| Crystal | Space group | System | expt. | Functional | Remark | Electron affinity [eV] |
|---|---|---|---|---|---|---|
| calcium pyroniobate (Ca2Nb2O7) | C2/m | (110) face, 10.9 Å film | - | r²SCAN | - | 2.50 |
| Cd2HgTe3 | - | (100) film, about 14 Å thick ({11-20} on the underlying hexagonal axes), with S for the outermost Te | - | HISS | - | 4.24 |
| GaCl3 | - | sheet | - | HSE06 | doubtful: two programs disagree under PBEsol | 3.41 |
| PtSSe | - | two-dimensional (2D) nanosheet | - | PBEsol | doubtful | 4.31 |
| In3GaP2Sb2 (11-20) | R3m | 8.6 Å film | - | HSE06 | - | 3.63 |
| Li2UBr6 (110) | C2/m | 11.4 Å film | - | r2SCAN+SOC | - | 5.12 |
| γ-manganese dioxide (001) | C2/m | 6.0 Å film | MnO2 (β, P42/mnm): electron affinity = 5.29 eV (pyrolytic, high vacuum after heat treatment) | r²SCAN | not the ground state | 6.96 |
| SiBiTe3 | R-3 | two-dimensional (2D) nanosheet, 3 layers | - | LDA | - | 4.14 |